With DFT-HSE06, we obtain for Gd_Al in normal spinel magnesium aluminum oxide (remark: this charge state isn't settled) a distance from the Gd atom to its nearest neighbour, O (charge 0) of 2.20 Å and a displacement of the Gd atom from the lattice site (charge 0) of 0.01 Å.